Computed values

r2SCAN predicts that the BiSc2Se(0001) surface (R-3m) (outermost layer half a plane of Se, subsurface Sc) has a tensile surface stress averaged over directions of -0.4 N/m. r2SCAN predicts that the InNi2Y2(110) surface (Cmmm) (outermost layer Y, subsurface Ni) has a tensile surface stress averaged over directions of 1.5 N/m. r2SCAN+rVV10 predicts that the La3SrTe4(201) surface (Cmmm) (outermost layer La3SrTe4, subsurface La3SrTe4) has a tensile surface stress averaged over directions of 1.1 N/m. r2SCAN gives the (100) surface of Hf5Te4 (I4/m) (ending in Te over Hf) a tensile surface stress averaged over directions of -0.5 N/m. r2SCAN+rVV10 gives the SnCdAg2Te4(001) surface (I-42m) (outermost layer half a plane of Ag, subsurface 2 Te) a tensile surface stress averaged over directions of 0.3 N/m. r2SCAN predicts that the (001) surface of FePS (P21/c) (ending in P over S) has a tensile surface stress averaged over directions of -1.3 N/m. r2SCAN gives the CuAg2YF8(001) surface (P-1) (outermost layer half a plane of Cu, subsurface F) a tensile surface stress averaged over directions of 0.4 N/m. r2SCAN gives the Ga3RuY(111) surface (Pm-3m) (outermost layer half a plane of Y, subsurface 3 Ga) a tensile surface stress averaged over directions of 2.5 N/m. r2SCAN gives the Cu3SrO4(001) surface (P4/mmm) (outermost layer half a plane of Sr, subsurface Cu3O4) a tensile surface stress averaged over directions of -0.2 N/m. r2SCAN predicts that the (100) surface plane of niningerite (MgS) (outermost layer MgS, subsurface MgS) has a tensile surface stress averaged over directions of 1.7 N/m. r2SCAN predicts that the (100) surface of YbSb2S4 (Pnma) (ending in S over YbS and Sb) has a tensile surface stress averaged over directions of 0.3 N/m. r2SCAN gives the (001) surface of Fe2AlGe (P4/mmm) (ending in half a plane of AlGe over 2 Fe) a tensile surface stress averaged over directions of 1.8 N/m. r2SCAN+rVV10 predicts that the (116) surface of AgIn2SbTe2 (I-4m2) (ending in AgIn2SbTe2 over AgIn2SbTe2) has a tensile surface stress averaged over directions of 0.4 N/m. r2SCAN+U gives the Fe2Y2Ba4O11(010) surface (Pmc21) (outermost layer O, subsurface 2 O) a tensile surface stress averaged over directions of 0.6 N/m. r2SCAN gives the (001) surface of WMo2 (Fmmm) (ending in Mo over W) a tensile surface stress averaged over directions of 2.9 N/m. r2SCAN predicts that the Ag2Ba5(110) surface (C2/c) (outermost layer Ba, subsurface BaAg) has a tensile surface stress averaged over directions of 0.4 N/m. r2SCAN gives the Mo5W4(100) surface (I4/mmm) (outermost layer half a plane of Mo, subsurface W2Mo) a tensile surface stress averaged over directions of 5.2 N/m. r2SCAN predicts that the Na4P4O8N4H4·2H2O(100) surface (C2/c) (outermost layer half a plane of Na2H2, subsurface O) has a tensile surface stress averaged over directions of 0.1 N/m. r2SCAN predicts that the (001) surface of Sc4SeS5 (C2/m) (ending in half a plane of S over S and Sc) has a tensile surface stress averaged over directions of -0.3 N/m. r2SCAN predicts that the Sc4O5(101) surface (I4/m) (outermost layer O, subsurface Sc, O and Sc) has a tensile surface stress averaged over directions of -0.3 N/m. r2SCAN+rVV10 gives the BeCdTe2(102) surface (I-42d) (outermost layer Te, subsurface Cd2Be2Te2) a tensile surface stress averaged over directions of 0.3 N/m. r2SCAN gives the (100) surface of B2 CoAl (Pm-3m) (ending in half a plane of Al over Co) a tensile surface stress averaged over directions of 2.7 N/m. r2SCAN gives the body-centered tetragonal Pa(101) surface (outermost layer Pa, subsurface Pa) a tensile surface stress averaged over directions of 1.9 N/m. r2SCAN+rVV10 predicts that the PNF2(010) surface (Cmc21) (outermost layer 2 F, subsurface P) has a tensile surface stress averaged over directions of 0.0 N/m.